DFT results

Sn2InSe4 [I-42d], absolute temperature 300 K | r2SCAN+rVV10 (remark: metallic, and in good metals electrons carry most of the heat; the lattice part leaves out scattering by electrons, so may be too high) | lattice contribution to the thermal conductivity along a within one grain of size 100 nm 0.57 W m-1 K-1 | lattice thermal conductivity along the b axis within a single 100 nm grain 0.57 W m-1 K-1 | grain-interior phonon thermal conductivity parallel to c at 100 nm grain size 0.53 W m-1 K-1
AgGa(SeO4)2 [C2/m], at 300 K | DFT-r2SCAN | lattice contribution to the thermal conductivity along a within one grain of size 100 nm 0.90 W m-1 K-1 | lattice thermal conductivity along the b axis within a single 100 nm grain 2.0 W m-1 K-1 | grain-interior phonon thermal conductivity parallel to c at 100 nm grain size 0.68 W m-1 K-1
La2O6Se [C2/c], absolute temperature 300 K | DFT-r2SCAN | lattice contribution to the thermal conductivity along a within one grain of size 100 nm 2.1 W m-1 K-1 | lattice thermal conductivity along the b axis within a single 100 nm grain 3.3 W m-1 K-1 | grain-interior phonon thermal conductivity parallel to c at 100 nm grain size 3.5 W m-1 K-1
Zn2SiSe4 [I-42m], absolute temperature 600 K | DFT-r2SCAN | lattice contribution to the thermal conductivity along a within one grain of size 100 nm 1.9 W m-1 K-1 | lattice thermal conductivity along the b axis within a single 100 nm grain 1.9 W m-1 K-1 | grain-interior phonon thermal conductivity parallel to c at 100 nm grain size 3.0 W m-1 K-1
BaN [C2/m], at 300 K | r2SCAN+rVV10 | lattice contribution to the thermal conductivity along a within one grain of size 100 nm 1.3 W m-1 K-1 | lattice thermal conductivity along the b axis within a single 100 nm grain 2.5 W m-1 K-1 | grain-interior phonon thermal conductivity parallel to c at 100 nm grain size 1.7 W m-1 K-1
niobium(III) oxide [R-3], absolute temperature 600 K | DFT-r2SCAN | lattice contribution to the thermal conductivity along a within one grain of size 100 nm 3.6 W m-1 K-1 | lattice thermal conductivity along the b axis within a single 100 nm grain 3.6 W m-1 K-1 | grain-interior phonon thermal conductivity parallel to c at 100 nm grain size 4.1 W m-1 K-1
BaGa(BO3)F2 [P63/m], at 600 K | DFT-r2SCAN | lattice contribution to the thermal conductivity along a within one grain of size 100 nm 1.3 W m-1 K-1 | lattice thermal conductivity along the b axis within a single 100 nm grain 1.3 W m-1 K-1 | grain-interior phonon thermal conductivity parallel to c at 100 nm grain size 1.1 W m-1 K-1
2H-silver gallium oxide, absolute temperature 600 K | DFT-r2SCAN | lattice contribution to the thermal conductivity along a within one grain of size 100 nm 7.4 W m-1 K-1 | lattice thermal conductivity along the b axis within a single 100 nm grain 7.4 W m-1 K-1 | grain-interior phonon thermal conductivity parallel to c at 100 nm grain size 8.1 W m-1 K-1